{"formula": "hexagonal C1 Cr1 Hf1", "sg": "P-62m, #189", "xc": "DFT (r2SCAN)", "quadrupole coupling size (Cr) [MHz]": 6.63, "highest NQR line (Cr) [MHz]": 3.32}
{"formula": "La2MgPt3Si4", "sg": "P-4m2", "xc": "DFT (r2SCAN)", "quadrupole coupling size (Mg) [MHz]": 4.01, "highest NQR line (Mg) [MHz]": 1.20}
{"formula": "Li4(BH4)(NH2)3", "sg": "I213", "xc": "DFT (r2SCAN)", "quadrupole coupling size (N) [MHz]": 3.68, "highest NQR line (N) [MHz]": 3.51}
{"formula": "monoclinic As4 Hf1 Ni2 Pd2 Ti1 Zr1", "sg": "Pm, #6", "xc": "DFT (r2SCAN)", "quadrupole coupling size (Zr) [MHz]": 13.7, "highest NQR line (Zr) [MHz]": 4.10, "field gradient Vzz (Ti) [×10²¹ V/m²]": 0.63, "field gradient's asymmetry (Ti)": 0.87, "quadrupole coupling size (Ti) [MHz]": 3.74, "highest NQR line (Ti) [MHz]": 0.736}
{"formula": "rhombohedral La1 Na1 S1 Te1", "sg": "R-3m, #166", "xc": "r2SCAN+rVV10", "quadrupole coupling size (La) [MHz]": 9.08, "highest NQR line (La) [MHz]": 1.95, "field gradient Vzz (Te) [×10²¹ V/m²]": 1.98, "field gradient's asymmetry (Te)": 0.00, "field gradient Vzz (S) [×10²¹ V/m²]": -0.72, "field gradient's asymmetry (S)": 0.00}
{"formula": "orthorhombic Al3 Nb1 Ti2", "sg": "Cmmm, #65", "xc": "DFT (r2SCAN)", "quadrupole coupling size (Nb) [MHz]": 32.3, "highest NQR line (Nb) [MHz]": 5.37}
{"formula": "trigonal KLiSO4", "xc": "DFT (r2SCAN)", "quadrupole coupling size (Li) [MHz]": 0.051, "highest NQR line (Li) [MHz]": 0.025, "field gradient Vzz (S) [×10²¹ V/m²]": 0.34, "field gradient's asymmetry (S)": 0.00, "quadrupole coupling size (S) [MHz]": 0.563, "highest NQR line (S) [MHz]": 0.282}
{"formula": "monoclinic Ba1 Ga1 Sb3", "sg": "Cc, #9", "xc": "r2SCAN+rVV10", "quadrupole coupling size (Ga) [MHz]": 13.7, "highest NQR line (Ga) [MHz]": 7.68}
{"formula": "orthorhombic ordered Mg0.5Zn0.5Te", "sg": "Pmc21, #26", "xc": "r2SCAN+rVV10", "quadrupole coupling size (Zn) [MHz]": 1.21, "highest NQR line (Zn) [MHz]": 0.333}
{"formula": "tetragonal Cu2 Ga1 In1 S4", "sg": "I-42m, #121", "xc": "DFT (r2SCAN)", "quadrupole coupling size (In) [MHz]": 64.6, "highest NQR line (In) [MHz]": 10.8, "field gradient Vzz (Ga) [×10²¹ V/m²]": -0.62, "field gradient's asymmetry (Ga)": 0.00, "quadrupole coupling size (Ga) [MHz]": 2.56, "highest NQR line (Ga) [MHz]": 1.28}
{"formula": "rhombohedral Ac2 Co1 O6 Zn1", "sg": "R-3, #148", "xc": "r2SCAN+U", "quadrupole coupling size (Co) [MHz]": 144, "highest NQR line (Co) [MHz]": 30.9, "field gradient Vzz (Ac) [×10²¹ V/m²]": 4.09, "field gradient's asymmetry (Ac)": 0.01, "field gradient Vzz (O) [×10²¹ V/m²]": 10.3, "field gradient's asymmetry (O)": 0.14}
{"formula": "Ba3CoON2", "sg": "P4/mmm", "xc": "DFT (r2SCAN)", "quadrupole coupling size (O) [MHz]": 0.914, "highest NQR line (O) [MHz]": 0.274, "field gradient Vzz (N) [×10²¹ V/m²]": -2.42, "field gradient's asymmetry (N)": 0.02, "quadrupole coupling size (N) [MHz]": 1.20, "highest NQR line (N) [MHz]": 0.905}